When NbWO₅ [No. 107] is calculated with revPBE, the DOS near EF (about ±0.2 eV) is 0.270 states/eV per atom.
We ran GFN1-xTB (tight binding) on a two-dimensional structure of NbWS₂Se₂ (+0.8% biaxial strain in its plane) and found that its DOS near EF (about ±0.2 eV) is 0.786 states/eV per atom, its ΔE vs. the undeformed cell is 1.393 meV per atom and its mean normal membrane stress (tension positive) is 0.710 N/m.
When HfSTe [No. 156] (+2% uniaxial strain along [11-20]) is calculated with r²SCAN, the DOS near EF (about ±0.2 eV) is 0.117 states/eV per atom.
Experiment gives PtFe3 (Pm-3m) an ordered moment of 2.7 μB (Cu3Au type, for Fe, 4.2 K, atomically ordered). We ran r2SCAN+rVV10 on L12-ordered PtFe₃ and found that its DOS near EF (about ±0.2 eV) is 0.958 states/eV per atom, its average vF is 3.055 10⁵ m/s, its spin polarization near the Fermi level is -79.74 % and its maximum local spin moment is 3.056 Bohr magnetons.
We ran rSCAN on TiSi [No. 65] (+1.5% uniaxial strain along [001], other dimensions held) and found that its DOS near EF (about ±0.2 eV) is 0.541 states/eV per atom.
In experiments on FeCO3 (R-3c), the ordered moment is 5 μB (calcite type, for Fe, neutron diffraction). When siderite (FeCO₃) [No. 167] is calculated with r²SCAN, the DOS near EF (about ±0.2 eV) is 0.812 states/eV per atom, the spin polarization near the Fermi level is -100 % and the maximum local spin moment is 3.669 Bohr magnetons.
We ran r²SCAN on HfTiO₂ [No. 166] (at 15 GPa) and found that its DOS near EF (about ±0.2 eV) is 0.553 states/eV per atom and its average vF is 4.333 10⁵ m/s.
We ran GGA-PBEsol on InBAsSb [R3m] and found that its DOS near EF (about ±0.2 eV) is 0.353 states/eV per atom and its average vF is 8.773 10⁵ m/s.
When Fe₆CoPt [No. 123] is calculated with GGA-PBE, the DOS near EF (about ±0.2 eV) is 0.603 states/eV per atom, the spin polarization near the Fermi level is -44.74 % and the maximum local spin moment is 2.754 Bohr magnetons.
We ran rSCAN on V₂W₃N₅ [No. 187] and found that its DOS near EF (about ±0.2 eV) is 0.364 states/eV per atom.
We ran GGA-PBEsol on PtNiSi2 [Pmn21] and found that its DOS near EF (about ±0.2 eV) is 0.267 states/eV per atom.
When Ir₃Pt [No. 44] is calculated with PBEsol+SOC, the DOS near EF (about ±0.2 eV) is 1.379 states/eV per atom and the average vF is 3.243 10⁵ m/s.
We ran r²SCAN on TiNb₂TaC₄ [No. 10] (+1.6% biaxial strain in the (010) plane) and found that its DOS near EF (about ±0.2 eV) is 0.331 states/eV per atom, its ΔE vs. the undeformed cell is 10.99 meV per atom and its half-trace of the in-plane stress tensor (compression negative) is 9.899 GPa.
We ran GGA-PBEsol on NiAl₅ [No. 12] (-3% uniaxial strain along [100]) and found that its DOS near EF (about ±0.2 eV) is 0.352 states/eV per atom.
When CaF2-type AuIn₂ is calculated with GGA-PBE, the DOS near EF (about ±0.2 eV) is 0.352 states/eV per atom, the average vF is 11.57 10⁵ m/s, the Voigt–Reuss–Hill shear modulus is 17.86 GPa, the Young's modulus (Voigt–Reuss–Hill average) is 48.14 GPa, the C11 is 74.32 GPa and the C12 is 42.06 GPa.
We ran revPBE on Pd₃Cu₃Sb₂ [No. 25] and found that its DOS near EF (about ±0.2 eV) is 0.383 states/eV per atom.
We ran r²SCAN on AuCu₄In₃ [No. 187] and found that its DOS near EF (about ±0.2 eV) is 0.305 states/eV per atom.
When Ti₃HfSi₄ [No. 47] is calculated with GGA-PBEsol, the DOS near EF (about ±0.2 eV) is 0.551 states/eV per atom.
When FeB-type ZrSi is calculated with LDA (VWN), the DOS near EF (about ±0.2 eV) is 0.266 states/eV per atom.
We ran GGA-PBEsol on hcp Ag [P63/mmc] and found that its DOS near EF (about ±0.2 eV) is 0.294 states/eV per atom and its average vF is 13.07 10⁵ m/s.
When TiGeSi [No. 43] (+1.5% uniaxial strain along [010], other dimensions held) is calculated with GGA-PBE, the DOS near EF (about ±0.2 eV) is 0.374 states/eV per atom.
When Ta2NbN3 [Cm] is calculated with WC, the DOS near EF (about ±0.2 eV) is 0.052 states/eV per atom.
We ran GGA-PBE on Mo2Ir [Fm-3m] and found that its DOS near EF (about ±0.2 eV) is 1.018 states/eV per atom and its average vF is 3.647 10⁵ m/s.
We ran GGA-PBEsol on a sheet of CuO (+2.4% uniaxial strain in its plane, at right angles to a shortest lattice vector, other dimensions held) and found that its DOS near EF (about ±0.2 eV) is 0.449 states/eV per atom and its in-plane uniaxial stress (+ tensile, − compressive) is 2.502 N/m.